bare W(110) surface, reaction SiH3(nBu) → C4H11Si* + H* (by C-H scission; SiH3(nBu) = butylsilane), 1.13 nm² cell
functional: optB88-vdW//r2SCAN+rVV10
remark: r2SCAN+rVV10 missed its lab check on barriers; a lower path may exist
activation energy E_a referenced to the adsorbed state: 0.89 eV
apparent activation energy relative to the separated reactants: -1.95 eV